MgCrO4 (space group C2/m), (110) surface, no spin
functional: r2SCAN meta-GGA
ionization potential (IP): 7.20 eV

SrZnSnSe4(110) (space group Ama2)
functional: r²SCAN+rVV10
ionization potential (IP): 6.16 eV

CuBe2GaTe4(102) (space group I-42m)
functional: r2SCAN meta-GGA
ionization potential (IP): 5.12 eV

sulfuric anhydride(100) (space group P21/c)
functional: r²SCAN+rVV10
ionization potential (IP): 9.71 eV

barium hexagallate(10-10) (space group P63mc)
functional: r2SCAN meta-GGA
ionization potential (IP): 4.89 eV

ordered Cd0.8Zn0.2Te(120) (space group I-4)
functional: r2SCAN meta-GGA
ionization potential (IP): 5.50 eV

Sr3Al2O6 (space group I4/mmm), (001) surface
functional: r²SCAN+rVV10
ionization potential (IP): 3.70 eV

(NH4)2NaAlF6 (space group Fm-3m), (111) surface
functional: r2SCAN meta-GGA
ionization potential (IP): 6.74 eV

Hf2WO6(13-2) (space group C2/m)
functional: r²SCAN+U+rVV10
ionization potential (IP): 5.25 eV

KRe2O4F7(001) (space group P2/c)
functional: r²SCAN+rVV10
ionization potential (IP): 9.26 eV

cubic Y2O3 (space group Ia-3), (111) surface
functional: r²SCAN+U+rVV10
ionization potential (IP): 5.69 eV

HfGeTe4(010) (space group Cmc21)
functional: r²SCAN+rVV10
ionization potential (IP): 4.83 eV

Mg4Sb2O9(011) (space group P-1)
functional: r2SCAN meta-GGA
ionization potential (IP): 5.66 eV

SrSn3Se4 (space group R-3m), (01-18) surface
functional: r²SCAN+rVV10
ionization potential (IP): 4.34 eV

RbAg3Te2 (space group C2/m), (001) surface
functional: r²SCAN+rVV10
ionization potential (IP): 2.64 eV

brownmillerite Ca2MnGaO5(010) (space group Ima2)
functional: r2SCAN meta-GGA
ionization potential (IP): 4.75 eV

lutetium oxyselenide(01-11) (space group P-3m1)
functional: r2SCAN meta-GGA
ionization potential (IP): 4.97 eV

Sr2MgH6(0001) (space group P-3m1)
functional: r2SCAN meta-GGA
ionization potential (IP): 3.91 eV

Nd2Ti2O5Se2(001) (space group I4/mmm)
functional: r²SCAN+rVV10
remark: 4f levels left out
ionization potential (IP): 6.46 eV

Ba4Ti3O10(010) (space group Fmm2)
functional: r2SCAN meta-GGA
ionization potential (IP): 3.29 eV

CaTm2Te4(111) (space group P2/m)
functional: r2SCAN meta-GGA
remark: 4f levels left out
ionization potential (IP): 5.23 eV

AgSbS(100) (space group Pnma)
functional: r2SCAN meta-GGA
ionization potential (IP): 4.85 eV

CaCrO4 (space group I41/amd), (100) surface, no spin
functional: r2SCAN meta-GGA
ionization potential (IP): 7.71 eV

Ba5Sn3(112) (space group I4/mcm)
functional: r2SCAN meta-GGA
ionization potential (IP): 1.97 eV

Cu2MgGeSe4 (space group I-42m), (001) surface
functional: r2SCAN meta-GGA
ionization potential (IP): 5.01 eV

ordered BaSe0.5S0.5(10-14) (space group R-3m)
functional: r²SCAN+rVV10
ionization potential (IP): 4.42 eV

Ag2MoO4 (space group Fd-3m), (100) surface
functional: r2SCAN meta-GGA
ionization potential (IP): 6.30 eV

BaBr4(010) (space group P-1)
functional: r²SCAN+rVV10
ionization potential (IP): 7.08 eV

HgZn2S3 (space group Fdd2), (010) surface
functional: r²SCAN+rVV10
ionization potential (IP): 6.14 eV

scheelite LuLF(112)
functional: r2SCAN meta-GGA
ionization potential (IP): 8.68 eV

ordered GaSb0.75As0.25(102) (space group I-42m)
functional: r2SCAN meta-GGA
ionization potential (IP): 4.81 eV

wurtzite cadmium(II) sulfide(21-30)
functional: r²SCAN+rVV10
ionization potential (IP): 6.32 eV
lab value: CdS (P63mc): ionisation energy 7.21 eV